Computed values

Sr₂PdI (P2₁/m) by PBEsol => ρ 5.259 g/cc, mean nearest-neighbor separation 3.128 Å, unit-cell parameter a 6.348 Å, b-axis lattice constant 4.471 Å, cell length c 9.238 Å, conventional unit cell angle β 100.2 deg
Ca3HgO (Pm-3m) by optB86b-vdW (remark: doubtful) => isotropic shear modulus μ (Hill approximation) 36.53 GPa, VRH Young's modulus 89.86 GPa, C11 92.81 GPa, C12 36.75 GPa, ν (Hill average) 0.230, longitudinal sound velocity vl (polycrystalline) 4.533 km s⁻¹